tetragonal BaPd2Sb2 in I4/mmm, tetragonal
functional: r2SCAN+rVV10
flat-surface solar absorptance: 48 %
negative of the ratio of the real to the imaginary part of the permittivity at 532 nm: 0.11
R(532 nm): 50 %
visible light transmittance of a film 10 nm thick: 37 %
absolute reflectance anisotropy between polarizations at 532 nm: 20 points

monoclinic CaAc2O3Te in C2/m, monoclinic
functional: r2SCAN
energy separation to the next band at the valence band maximum: 0.10 eV
closest approach in energy of the next band to the lowest conduction band in the vicinity of the CBM: 0.23 eV
minimum energy spacing between the highest and second-highest valence bands near the band edge: 0.08 eV
abs(E_c↑ − E_c↓): 0.00 eV
absolute VBM offset between spin channels: 0.00 eV

tetragonal BeAs2 in I4122, tetragonal
functional: HSE06
computed lowest direct bandgap: 1.54 eV

Lu2AgBiTe2 in P-3m1
functional: HSE06
computed lowest direct bandgap: 1.83 eV

Cr3Zn2C in P4132
functional: r2SCAN
density: 6.86 g/cm^3
decomposition energy (negative if stable): 47 meV atom⁻¹
cohesive energy: 3.51 eV atom⁻¹
electronic DOS g(E_F): 0.43 per eV per atom

rock-salt ThC in Fm-3m
functional: r2SCAN
ρ(300 K): 54.0 μΩ-cm
lab value: resistivity = 25 μΩ cm (298 K, 0.25% free carbon)

rhombohedral LiSnBr3 in R3c, rhombohedral
functional: DD-r2SCANH with spin-orbit coupling
minimum direct energy gap less the fundamental gap with the dielectric-dependent hybrid DD-r²SCANH: 0.03 eV

hexagonal NbSi2
functional: r2SCAN+rVV10
magnetic moment per atom: 0.00 Bohr magnetons per atom

monoclinic UB2O6 in C2, monoclinic
functional: r2SCAN+rVV10
minimum optical vibrational frequency: 75 1/cm
highest zone-centre phonon wavenumber with the longitudinal-optical (LO) correction: 1574 1/cm
total hyperbolic bandwidth: 575 1/cm
lowest IR-active phonon frequency: 136 1/cm

trigonal Lu2IrH3I2 in P3m1, trigonal
functional: PBE
volume: 21.7 A^3/atom

triclinic BaGa2GeS6 in P1, triclinic
functional: r2SCAN+rVV10
maximum thickness-extensional electromechanical coupling k_t²: 3.3 %
highest longitudinal piezoelectric charge constant: 13.8 pC/N
maximum longitudinal piezoelectric stress coefficient: 0.57 C m⁻²
g_33,max: 124.6 mV m/N
hydrostatic piezoelectric strain constant: 3.8 pC/N
max. piezoelectric shear coefficient d_shear: 26.2 pC/N

zuktamrurite (FeP2)
functional: Boltzmann equation in r2SCAN
average κ_L at 300 K (BTE, r2SCAN): 79.32 W/(m K)